formula	case	theory	remark	result
gas-phase reaction Ni(Me-amd)2 → Ni(Me-amd)(CH3) + CH3NCNCH3	Me-amd: N,N'-dimethylacetamidinate	optB88-vdW//PBE0-D3(BJ)	not checked against measurements; a ground state's spin is unsure	ΔH_rxn at 298 K 265.9 kJ mol⁻¹
exchange reaction B(CH₃)₃(g) + AlCl₃(g) → BCl(CH₃)₂(g) + Al(CH₃)Cl₂(g)	-	PBE0-D3(BJ)//ωB97X-D3(BJ)	not checked against measurements	heat of reaction ΔH at 298 K 38.7 kJ mol⁻¹